Simulation summary

CoSi [P2_13, cubic], unsupported 0.76-nm-thick nanosheet with (111) faces, made, F-covered top face (3 atoms per nm², ordered), Co termination cut 0.71 Å above the next Si layer, opposite face unlike it, 12 atomic planes, current along [10-1] at 300 K, decomposed by projecting on atomic spheres
functional: r2SCAN
remark: magnetic here, unlike the bulk, perhaps spuriously; functionals differ widely on its moments
G_ads/G_total (ballistic, adsorbed F): 0.4 %
fraction of the ballistic conductance carried by layer 1 from the top (Co): 12.7 %
fraction of the ballistic conductance carried by layer 2 from the top (Si): 4.0 %
fraction of the ballistic conductance carried by layer 3 from the top (Co): 19.0 %
fraction of the ballistic conductance carried by layer 4 from the top (Si): 1.2 %
fraction of the ballistic conductance carried by layer 5 from the top (Co): 5.6 %

OsSi [Pm-3m, cubic], unsupported 1.87-nm-thick nanosheet with (110) faces, made, 9 atomic layers thick, [001] transport at 300 K, states projected onto atom-centered spheres
functional: r2SCAN
proportion of the total ballistic conductance G_bal on the Os and Si atoms of plane 1 from the top: 21.4 %
proportion of the total ballistic conductance G_bal on the Os and Si atoms of plane 2 from the top: 9.6 %
proportion of the total ballistic conductance G_bal on the Os and Si atoms of plane 3 from the top: 8.5 %
proportion of the total ballistic conductance G_bal on the Os and Si atoms of plane 4 from the top: 7.2 %
proportion of the total ballistic conductance G_bal on the Os and Si atoms of plane 5 from the top: 6.6 %

TaAs [I41md], free-standing 1.17 nm thick (001) film, 8 atomic layers, unlike faces with the top one Ta-terminated, with 8.4 F atoms/nm² adsorbed in an ordered layer on the top face, 300 K, current along the less conductive in-plane <100> axis, by projection on atomic spheres
functional: r2SCAN
G_ads/G_total (ballistic, adsorbed F): 2.1 %
fraction of the ballistic conductance carried by layer 1 from the top (Ta): 25.6 %
fraction of the ballistic conductance carried by layer 2 from the top (As): 2.5 %
fraction of the ballistic conductance carried by layer 3 from the top (Ta): 20.5 %
fraction of the ballistic conductance carried by layer 4 from the top (As): 2.1 %
fraction of the ballistic conductance carried by layer 5 from the top (Ta): 11.7 %

Mo [Im-3m, cubic], unsupported 1.18-nm-thick nanosheet with (111) faces, made, 13 atomic planes, ordered array of 5.8 H adatoms per nm² on the upper surface, at 300 K, current flow in the [10-1] direction, resolved by projecting onto atom-centered spheres
functional: r2SCAN
G_ads/G_total (ballistic, adsorbed H): 0.2 %
fraction of the ballistic conductance carried by layer 1 from the top: 11.0 %
fraction of the ballistic conductance carried by layer 2 from the top: 5.7 %
fraction of the ballistic conductance carried by layer 3 from the top: 8.6 %
fraction of the ballistic conductance carried by layer 4 from the top: 5.7 %
fraction of the ballistic conductance carried by layer 5 from the top: 7.6 %

Al3Cu2 [P-3m1, trigonal], free-standing [0001] nanowire (d = 0.86 nm), periodic Al12Cu8 cell of 20 atoms, current parallel to the wire at 300 K, weighted by atomic-sphere projections
functional: r2SCAN
ballistic conductance fraction at undercoordinated sites: 80.0 %

NTa [P-6m2, hexagonal], unsupported 3.05-nm-thick nanosheet with (10-10) faces, made, asymmetric slab of 24 atomic layers, Ta-terminated top surface, T = 300 K, transport along [0001], projected onto atomic spheres
functional: r2SCAN
fraction of the ballistic conductance carried by layer 7 from the top (Ta): 2.0 %
fraction of the ballistic conductance carried by layer 8 from the top (N): 0.3 %
fraction of the ballistic conductance carried by layer 9 from the top (Ta): 1.8 %
fraction of the ballistic conductance carried by layer 10 from the top (N): 0.2 %
fraction of the ballistic conductance carried by layer 11 from the top (Ta): 1.4 %
fraction of the ballistic conductance carried by layer 12 from the top (N): 0.2 %